Simulation summary

## CsCl-type RuSi, shear strain of +2.25% between the [110] and [001] directions
HISS results
N(E) within ~0.2 eV of E_F: 0.121 states/eV per atom
total energy per atom referenced to zero strain: 1.819 meV/atom
τ: 2.165 GPa

## WC-type TaC, shear strain of +3.38% between the [11-20] and [1-100] directions
MGGAC results
N(E) within ~0.2 eV of E_F: 0.794 states/eV per atom
average band velocity magnitude at E_F: 3.726 10⁵ m/s

## Y2C electride
HSE results
N(E) within ~0.2 eV of E_F: 0.566 states/eV per atom
average band velocity magnitude at E_F: 2.234 10⁵ m/s

## LaPt4Al3 (space group R-3m), +1.5% biaxial strain in the (11-20) plane
r²SCAN results
N(E) within ~0.2 eV of E_F: 0.250 states/eV per atom
total energy per atom referenced to zero strain: 5.192 meV/atom
average in-plane stress (tensile positive): 3.088 GPa

## Zn3Sr2 (space group P-3m1, trigonal)
mTASK results
N(E) within ~0.2 eV of E_F: 0.578 states/eV per atom

## AlAuTa (space group P-62m, hexagonal)
r²SCAN results
N(E) within ~0.2 eV of E_F: 0.594 states/eV per atom

## ZrHfSi (space group P4/nmm, tetragonal), at the lattice parameters of HfTiSi
GGA-PBEsol results
N(E) within ~0.2 eV of E_F: 0.443 states/eV per atom

## GaRh3CaGe (space group P-6m2, hexagonal)
r²SCAN results
N(E) within ~0.2 eV of E_F: 0.449 states/eV per atom
ħω_p (directional average): 5.646 eV
intraband plasma frequency ω_p (E ∥ ab): 3.079 eV
intraband plasma energy for polarisation parallel to the c axis: 8.756 eV
orientationally averaged ρλ figure of merit: 11.71 10⁻¹⁶ Ω m²
ab-plane ρ × λ: 30.33 10⁻¹⁶ Ω m²

## Al3N2As (space group P3m1, trigonal)
TPSS results
N(E) within ~0.2 eV of E_F: 0.183 states/eV per atom

## CoFeMn2 (space group Pmm2, orthorhombic), under 4 GPa
r²SCAN results
N(E) within ~0.2 eV of E_F: 1.052 states/eV per atom
average band velocity magnitude at E_F: 2.937 10⁵ m/s

## Ir2CuZn5 (space group I4/mmm), on the lattice of Ni2CuZn5
r²SCAN results
N(E) within ~0.2 eV of E_F: 0.363 states/eV per atom

## Ti4SiC2S (space group P-6m2, hexagonal)
BEEF-vdW results
N(E) within ~0.2 eV of E_F: 0.379 states/eV per atom

## TaHf3C4 (space group Pmmm, orthorhombic)
optB88-vdW results
N(E) within ~0.2 eV of E_F: 0.205 states/eV per atom

## RhTi2 (space group I4/mmm, tetragonal), (100) plane strained biaxially by +1%
DFT-LDA results
N(E) within ~0.2 eV of E_F: 0.525 states/eV per atom
average band velocity magnitude at E_F: 3.822 10⁵ m/s

## HgTa8 (space group I4/mmm, tetragonal)
r²SCAN results
N(E) within ~0.2 eV of E_F: 0.752 states/eV per atom

## CoNi6Sb (space group P-6m2, hexagonal)
HSE results
N(E) within ~0.2 eV of E_F: 0.398 states/eV per atom
spin polarisation near the Fermi level: -36.72 %
largest atomic spin magnetic moment: 2.240 μB